Computed values

quartz (SiO2) in P3_221, carbon substitutional on oxygen, charge 0, spin 1, about C1 symmetry, nucleus: O with 2 Si at 1.60 to 1.61 Å, 2.77 Å from the atom with the most spin by HSE06 hybrid DFT → local p-channel spin population (PAW-sphere projection) 0.015 electrons
m-HfO2, cobalt substitutional on hafnium, charge +1, spin 1, about C1 symmetry, nucleus: O with 3 Hf at 2.04 to 2.17 Å, 4.01 Å from the atom with the most spin by HSE06 hybrid DFT (remark: a lower, rearranged state exists; the ground state is unsure) → local p-channel spin population (PAW-sphere projection) 0.034 electrons
beta-Si3N4 in P6_3/m, carbon-germanium pair (C_N–Ge_Si), charge 0, spin 1/2, on the N site with 3 Si at a mean 1.73 Å, about Cs symmetry, nucleus: N with 3 Si at 1.73 Å, 2.88 Å from the atom with the most spin, mean of 2 alike by HSE06 hybrid DFT → local p-channel spin population (PAW-sphere projection) 0.008 electrons
alpha-Al2O3 in R-3c, germanium-vacancy pair (Ge_Al–Va_Al), charge 0, spin 1, about C1 symmetry, nucleus: O with 3 Al at 1.87 to 1.94 Å, with the most spin, mean of 2 alike by HSE06 hybrid DFT (remark: the ground state is unsure) → local p-channel spin population (PAW-sphere projection) 0.647 electrons